Pb$_{3}$MgSe$_{2}$Te$_{2}$ (R3m), biaxial ε$_{∥}$ = -1%, (10$\bar{1}$0) plane by SevenNet-0 (machine-learned potential) → total energy per atom referenced to zero strain 1.265 meV/atom, mean biaxial stress (tension positive) -0.676 GPa
Pb$_{2}$SnSSe$_{2}$ (P$\bar{3}$m1), biaxial ε$_{∥}$ = +2%, (10$\bar{1}$0) plane by GGA-PBEsol → total energy per atom referenced to zero strain 5.673 meV/atom, mean biaxial stress (tension positive) 1.670 GPa
intermetallic CsCdBi (P4/nmm), strained +1.8% in shear between [100] and [001] by SevenNet-0 (machine-learned potential) (remark: doubtful: it relaxed to a cell whose proportions differ from the given one's by over 8%) → total energy per atom referenced to zero strain 0.093 meV/atom, tangential stress 0.074 GPa
calcium bismuth oxide (CaBi$_{2}$O$_{6}$) (P$\bar{3}$1m), biaxial ε$_{∥}$ = +0.5%, (0001) plane by MACE-MPA-0 (machine-learned potential) → total energy per atom referenced to zero strain 0.544 meV/atom, mean biaxial stress (tension positive) 1.123 GPa
Na3AuO (Pm-3m), +3% biaxial strain in the (001) plane by GGA-PBEsol → total energy per atom referenced to zero strain 7.384 meV/atom, mean biaxial stress (tension positive) 1.989 GPa
zinc-blende BP (F-43m), +4.5% shear strain between [110] and [001] by r2SCAN+D4 → total energy per atom referenced to zero strain 14.77 meV/atom, tangential stress 9.128 GPa
Ge$_{3}$Se$_{4}$O$_{2}$ (P1), biaxial ε$_{∥}$ = +2.4%, (010) plane by GGA-PBEsol → total energy per atom referenced to zero strain 5.241 meV/atom, mean biaxial stress (tension positive) 1.507 GPa
Au$_{2}$SbAsS$_{4}$ (P1), (010) plane strained biaxially by -3%, remaining dimensions unchanged by GGA-PBEsol → total energy per atom referenced to zero strain 7.518 meV/atom, mean biaxial stress (tension positive) -1.785 GPa
strontium copper germanide (SrCuGe) (P6$_{3}$/mmc), biaxial ε$_{∥}$ = +1.6%, (11$\bar{2}$0) plane by PET-MAD-S 1.6 (machine-learned potential) → total energy per atom referenced to zero strain 3.259 meV/atom, mean biaxial stress (tension positive) 1.350 GPa
CsK2Sb (Fm-3m), -2% biaxial strain in the (001) plane by PET-OMat-S+D3(BJ) (machine-learned potential) → total energy per atom referenced to zero strain 2.364 meV/atom, mean biaxial stress (tension positive) -0.477 GPa
Al$_{3}$NP$_{2}$ (P3m1), biaxial ε$_{∥}$ = -2%, (0001) plane by PET-OMat-S+D3(BJ) (machine-learned potential) → total energy per atom referenced to zero strain 8.118 meV/atom, mean biaxial stress (tension positive) -3.933 GPa
strontium aluminum oxide (SrAlO$_{3}$) (Pm$\bar{3}$m), strained +3% in shear between [110] and [001] by CHGNet 0.3.0 (machine-learned potential) → total energy per atom referenced to zero strain 1.587 meV/atom, tangential stress 1.384 GPa